{"formula": "nitrogen-on-oxygen substitutional defect in amorphous indium-gallium-zinc oxide (In:Ga:Zn molar ratio of 1:4:1)", "case": "site-averaged", "xc": "HSE06", "remark": "a learned potential made the glass; not checked against measurements, and a related check on crystals missed; a single hole may be bound too weakly", "effective correlation energy U [eV]": -0.01}
{"formula": "oxygen vacancy near the HfO2/GaAs(110) interface", "case": "0.8 Å into the amorphous HfO2 from interface 1, the upper (110) face of GaAs against HfO2, at a site bonded to 1 Ga + 2 Hf", "xc": "r²SCAN", "remark": "one site in one model; a lower structure may be missing; the same calculation in HSE06 missed its lab check", "effective correlation energy U (charge +1) [eV]": -0.07}
{"formula": "interstitial H near the interface of Si2N2O on Si(001)", "case": "0.4 Å into the amorphous Si2N2O from interface 2, bonded to 1 N at charge +1, bonded to 1 N at charge -1", "xc": "HSE06", "remark": "one site in one model; the H stays a proton, with its electrons on the stack's own atoms; this method missed its lab check", "effective correlation energy U (charge 0) [eV]": -0.93}
{"formula": "near-interfacial O_i defect in an a-Al2O3/a-SiO2 stack", "case": "depth 5.6 Å in amorphous SiO2 measured from interface 1, bonds to 1 O and 1 Si in the +1 charge state and to 2 Si in the -2 state", "xc": "TASK", "remark": "one site in one model; not converged with the cell's size; the same calculation in HSE06 missed its lab check", "effective correlation energy U (charge 0) [eV]": 3.61, "effective correlation energy U (charge -1) [eV]": -0.92}
{"formula": "interstitial C near the SiO2 interfaces with the +c and −c polar faces of 4H-SiC (interface model 3)", "case": "Δz = 1.5 Å into 4H-SiC from interface 1 (SiO2 on the (0001) Si face), bonded to 2 C + 1 Si when q = +2 and to 1 C + 3 Si when q = -2", "xc": "r²SCAN", "remark": "one site in one model; its depth differs with its charge; the same calculation in HSE06 missed its lab check", "effective correlation energy U (charge -1) [eV]": 0.58}
{"formula": "indium vacancy near the Al2O3/In0.5Ga0.5As(110) interface", "case": "in In0.5Ga0.5As, 7.0 Å off interface 2, lower face (110) of In0.5Ga0.5As against Al2O3, bonded to 4 As", "xc": "r²SCAN", "remark": "one site in one model; the defect moves or rebonds away from this site; the same calculation in HSE06 missed its lab check", "effective correlation energy U (charge +2) [eV]": -0.58, "effective correlation energy U (charge +1) [eV]": 0.92, "effective correlation energy U (charge 0) [eV]": -0.42}
{"formula": "V_Ga near the interface of pseudomorphic Al0.25Ga0.75N on GaN(0001)", "case": "depth 6.2 Å in GaN, interface 1 = Ga-polar (0001) GaN meeting Al0.25Ga0.75N, 4 N nearest neighbours", "xc": "r²SCAN", "remark": "one site in one model; the same calculation in HSE06 missed its lab check", "effective correlation energy U (charge -1) [eV]": 0.39, "effective correlation energy U (charge -2) [eV]": 0.41}
{"formula": "an O vacancy near the interface of amorphous Al2O3 on monolayer WSe2", "case": "4.8 Å into the amorphous Al2O3 from interface 1, at a site bonded to 3 Al", "xc": "r2SCAN+rVV10", "remark": "one site in one model; includes a wider rearrangement of the stack; a lower structure may be missing; the same calculation in HSE06 missed its lab check", "effective correlation energy U (charge +1) [eV]": -1.07}
{"formula": "near-interfacial V_O in an amorphous La2O3/SiO2 bilayer, both layers amorphous", "case": "at a depth of 6.1 Å in amorphous La2O3 from interface 1, 4-fold coordinated by La", "xc": "HSE06", "remark": "one site in one model; a nearby site is lower; a lower state of another sort isn't counted; includes a wider rearrangement of the stack; not converged with the cell's size; a lower structure may be missing; this method missed its lab check", "effective correlation energy U (charge +1) [eV]": 0.67}
{"formula": "O-site N near the a-HfO2/a-InGaZn4O7 interface", "case": "at a depth of 1.7 Å in amorphous HfO2 from interface 2, 3-fold coordinated by Hf", "xc": "r²SCAN", "remark": "one site in one model; includes a wider rearrangement of the stack; not converged with the cell's size; the same calculation in HSE06 missed its lab check", "effective correlation energy U (charge +4) [eV]": 0.67}
{"formula": "interstitial O in amorphous In-Ga-Zn-O with an In:Ga:Zn atomic ratio of 1:3:2", "case": "where the defect of charge 0 is a peroxide species, first O coordinated to Ga at 1.88 Å and Zn at 2.05 Å, second to Zn at 2.13 Å and In at 2.21 Å", "xc": "HISS", "remark": "a learned potential made the glass; not checked against measurements, and a related check on crystals missed; a single hole may be bound too weakly; one site in one model; includes a lasting rearrangement of the glass", "effective correlation energy U [eV]": -0.96}
{"formula": "interstitial C near the interface of Al2O3 on 4H-SiC(0001)", "case": "1.0 Å into the amorphous Al2O3 from interface 1, the Si face, (0001), of 4H-SiC against Al2O3, bonded to 1 O + 1 Si at charge +2, bonded to 1 Al + 1 H + 1 O + 1 Si at charge -2", "xc": "HSE06", "remark": "one site in one model; includes a wider rearrangement of the stack; the defect moves or rebonds away from this site; this method missed its lab check", "effective correlation energy U (charge 0) [eV]": 0.52}